DFT results

Na3Tm2InSe6 (C2/m), In vacancy, in the growth that favours it most
functional: r²SCAN+rVV10 with HSE06 band edges
remark: further charges may be stable
defect formation energy with E$_F$ halfway between the VBM and CBM: 1.69 eV

barium hexaselenohypodiphosphate (No. 14), arsenic substituting for selenium, Wyck. 4e, frac. coords 0.33 0.52 0.26, defect's lowest-energy growth limit
functional: r²SCAN+rVV10 with HSE06 band edges
defect formation energy with E$_F$ halfway between the VBM and CBM: 1.14 eV

Cu4SiP8 (I41/a), interstitial H, in the growth that favours it most
functional: r²SCAN with HSE06 band edges
defect formation energy with E$_F$ halfway between the VBM and CBM: 1.69 eV

Na$_2$PdO$_2$ (No. 71), interstitial oxygen, at the defect's most favorable μ limit
functional: r²SCAN with HSE06 band edges
remark: further charges may be stable
defect formation energy with E$_F$ halfway between the VBM and CBM: 0.84 eV

Ba2Y(CO3)2F3 (Pbcn), Zr on Y's site, in the growth that favours it most
functional: r²SCAN with HSE06 band edges
defect formation energy with E$_F$ halfway between the VBM and CBM: 0.62 eV

DyBi2O4I (P4/mmm), I vacancy, in the growth that favours it most
functional: r²SCAN with HSE06 band edges
defect formation energy with E$_F$ halfway between the VBM and CBM: -0.73 eV

wurtz-stannite Cu$_2$CdSiS$_4$, cadmium on the copper site, at the defect's most favorable μ limit
functional: r²SCAN with HSE06 band edges
remark: further charges may be stable
defect formation energy with E$_F$ halfway between the VBM and CBM: 0.75 eV

β-gallium telluride, arsenic substituting for tellurium, at the defect's most favorable μ limit
functional: r²SCAN+rVV10 with HSE06 band edges
defect formation energy with E$_F$ halfway between the VBM and CBM: 0.42 eV

Cu$_2$In$_2$TeS$_3$ (No. 5), tellurium vacancy, at the defect's most favorable μ limit
functional: r²SCAN with HSE06 band edges
defect formation energy with E$_F$ halfway between the VBM and CBM: 1.01 eV

HfP$_2$S$_6$ (No. 43), sulfur vacancy, 16b lattice site, (x, y, z) = (0.01, 0.22, 0.99), growth limit where this defect forms most easily
functional: r²SCAN+rVV10 with HSE06 band edges
remark: further charges may be stable; From another starting structure this defect rearranged the whole cell, so a lower form exists, its energies are upper limits, and its levels may be wrong
defect formation energy with E$_F$ halfway between the VBM and CBM: 0.90 eV

La2(SeO3)3 (Pnma), Mg on La's site, in the growth that favours it most
functional: r²SCAN with HSE06 band edges
remark: further charges may be stable
defect formation energy with E$_F$ halfway between the VBM and CBM: 1.01 eV

MgAl2O4 spinel (Fd-3m), Si on Al's site, in the growth that favours it most
functional: r²SCAN with HSE06 band edges
remark: further charges may be stable
defect formation energy with E$_F$ halfway between the VBM and CBM: -0.07 eV

α-PbO2-type magnesium fluoride, interstitial lithium, at the defect's most favorable μ limit
functional: r²SCAN with HSE06 band edges
defect formation energy with E$_F$ halfway between the VBM and CBM: -1.67 eV

NaAgZnF$_4$ (No. 74), silver vacancy, at the defect's most favorable μ limit
functional: r²SCAN with HSE06 band edges
remark: further charges may be stable
defect formation energy with E$_F$ halfway between the VBM and CBM: 0.29 eV

monoclinic zirconia, silver substituting for zirconium, at the defect's most favorable μ limit
functional: r²SCAN with HSE06 band edges
defect formation energy with E$_F$ halfway between the VBM and CBM: 2.40 eV

Li$_2$HPO$_3$·H$_2$O (No. 14), interstitial lithium, assuming phase equilibrium with the bulk decomposition products
functional: r²SCAN+rVV10 with HSE06 band edges
remark: further charges may be stable
defect formation energy with E$_F$ halfway between the VBM and CBM: 1.47 eV